DFT results

## Li2O(111)/BeSiN2(100) stack
r2SCAN+rVV10 results
work of separation: 1.84 J/m²
shortest distance across: 1.66 Å
interface dipole: -3.48 eV

## Ir(001)/wurtzite-type ZnO(11−20)
r2SCAN+rVV10 results
remark: this method failed a lab check: a work of adhesion's change between two substrates
work of separation: 1.94 J/m²
work of adhesion (at most twice the metal's surface energy): 1.94 J/m²
contact angle: 117 degrees

## Al(100)/Mg3Sb2(0001) stack, coincidence cell 2
r2SCAN+rVV10 results
remark: this method failed a lab check: work of separation
work of separation: 0.904 J/m²

## CaS(100)/Rb2HgO2(001) stack
r2SCAN+rVV10 results
work of separation: 0.513 J/m²
shortest distance across: 2.69 Å
interface dipole: 3.55 eV

## BaMgF4(010)/BaZnOS(010) stack
r2SCAN+rVV10 results
work of separation: 0.394 J/m²
shortest distance across: 2.71 Å
interface dipole: -0.685 eV

## Pt(100)/Zr3Ge(100) stack
r2SCAN+rVV10 results
work of separation: 5.53 J/m²
shortest distance across: 2.49 Å
contact potential: 2.27 eV

## MnTe(11-20)/Cs2TeCl6(111) stack
r2SCAN+rVV10 results
work of separation: 0.205 J/m²
shortest distance across: 2.42 Å
interface dipole: 0.461 eV

## ZrN(100)/Hf(10-10) stack
r2SCAN+rVV10 results
work of separation: 3.34 J/m²
shortest distance across: 2.22 Å
contact potential: -1.76 eV

## KMgF3(110)/ZnF2(100) stack
r2SCAN+rVV10 results
work of separation: 1.21 J/m²
shortest distance across: 1.95 Å
interface dipole: -0.871 eV

## CaO(100)/Ca3SnO(100) stack
r2SCAN+rVV10 results
work of separation: 0.978 J/m²
shortest distance across: 2.29 Å
interface dipole: -0.843 eV

## Fm-3m BaS(100) on P3121 Te(10-10)
r2SCAN+rVV10 results
work of separation: 0.412 J/m²
shortest distance across: 2.91 Å
interface dipole: -1.07 eV

## Ge2ON2(110)/Ta3N5(110) stack
r2SCAN+rVV10 results
work of separation: 1.80 J/m²
shortest distance across: 1.82 Å
interface dipole: 0.597 eV

## Fm-3m NaCl(110) on I4/mmm Bi2O2Se(112), fit 3
r2SCAN+rVV10 results
work of separation: 0.621 J/m²
shortest distance across: 2.45 Å
interface dipole: 0.560 eV

## Fm-3m Na2S(111) on F-43m CdTe(111)A, fit 3
r2SCAN+rVV10 results
work of separation: 0.695 J/m²
shortest distance across: 2.65 Å
interface dipole: -1.84 eV

## Fm-3m InTe(110) on P42/nmc ZrO2(100)
r2SCAN+rVV10 results
remark: this method failed a lab check: work of separation
work of separation: 0.753 J/m²

## ZrCl2(0001)/InP(110) stack
r2SCAN+rVV10 results
work of separation: 0.209 J/m²
shortest distance across: 3.54 Å
interface dipole: -0.188 eV

## YGe3(010)/NaCl(100) stack, coincidence cell 2
r2SCAN+rVV10 results
remark: this method failed a lab check: work of separation
work of separation: 0.302 J/m²

## WC(10-10)/AuSn4(010) stack
r2SCAN+rVV10 results
work of separation: 1.95 J/m²
shortest distance across: 2.24 Å
contact potential: 1.03 eV

## RbAgO(110)/GdTaO4(010) stack
r2SCAN+rVV10 results
work of separation: 0.549 J/m²
shortest distance across: 2.40 Å
interface dipole: -2.90 eV

## BaS(100)/SnTe(100) stack, coincidence cell 2
r2SCAN+rVV10 results
work of separation: 0.454 J/m²
shortest distance across: 2.66 Å
interface dipole: -0.904 eV

## CaO(100)/Ca4As2O(001) stack
r2SCAN+rVV10 results
work of separation: 0.603 J/m²
shortest distance across: 2.40 Å
interface dipole: -1.23 eV

## P63mc GaN(11-20) on F-43m AlP(110)
r2SCAN+rVV10 results
work of separation: 1.69 J/m²
shortest distance across: 1.79 Å
interface dipole: -0.685 eV

## rhombohedral Al2O3(0001)/RbO(011) stack
r2SCAN+rVV10 results
work of separation: 1.33 J/m²
shortest distance across: 1.78 Å
interface dipole: 2.31 eV

## cubic ZnS(111)A/YOF(0001) stack
r2SCAN+rVV10 results
work of separation: 0.689 J/m²
shortest distance across: 2.16 Å
interface dipole: 0.554 eV

## Pnma YF3(010) on P42/mnm MgF2(110)
r2SCAN+rVV10 results
work of separation: 0.803 J/m²
shortest distance across: 1.90 Å
interface dipole: -0.816 eV

## TiN(100)/Rb2O(100) stack
r2SCAN+rVV10 results
remark: this method failed a lab check: work of separation
work of separation: 0.312 J/m²

## YSi(001)/NiSi(011) stack
r2SCAN+rVV10 results
work of separation: 2.59 J/m²
shortest distance across: 2.27 Å
contact potential: -1.57 eV

## I4/mcm Ta5Ge3(101) on P63/mmc V2AlC(0001)
r2SCAN+rVV10 results
work of separation: 4.91 J/m²
shortest distance across: 2.52 Å
contact potential: -0.612 eV

## TiO2(112) (I41/amd)/ZnO(11-20) stack
r2SCAN+rVV10 results
work of separation: 1.63 J/m²
shortest distance across: 1.91 Å
interface dipole: 1.20 eV

## SrF2(110)/AlInAs2(112) [zincblende (110)] stack, coincidence cell 2
r2SCAN+rVV10 results
work of separation: 0.923 J/m²
shortest distance across: 1.77 Å
interface dipole: -2.42 eV

## Si2N2O(110)/cubic C(100) stack
r2SCAN+rVV10 results
work of separation: 3.45 J/m²
shortest distance across: 1.49 Å
interface dipole: -0.491 eV

## Ir(111)/CuSbS2(001) stack
r2SCAN+rVV10 results
remark: this method failed a lab check: work of separation
work of separation: 1.91 J/m²